First-principles data

We ran r2SCAN+rVV10 on bis(ethylcyclopentadienyl)ruthenium adsorbed on a full inhibitor layer of benzenethiol (bound by PhSH → C6H5S* + ½ H2; 1.9 per nm²), less one molecule per cell, on clean ruthenium (0001) surface (surface cell area 1.57 nm²) (remark: the inhibitors move aside, over an unknown barrier) and found that its shortest distance from the molecule's C to the surface's Ru is 2.14 Å, its shortest distance from the molecule's Ru to the surface's Ru is 2.57 Å, its height of the precursor's Ru above the undisturbed layer's top heavy atom is 0.0 Å and its net Bader charge of the adsorbed molecule is -0.47 e.